Simulation summary

Task: estimate the DFT-r2SCAN result for YSc2Al3 (P4/mmm).
Answer: incompressibility 75 GPa